First-principles data

bilayer of boron phosphide on WSSe (S-W-Se from the bottom) in AbA Ab stacking, bottom-up stacking notation, uppercase anions, strained into a commensurate 1×1 cell / rev-vdW-DF2 (remark: not checked against measurements; sensitive to the choice of valence shells) / energy relative to AbA Bc stacking 48.67 meV per unit cell / interlayer spacing between the facing atomic planes 3.706 Å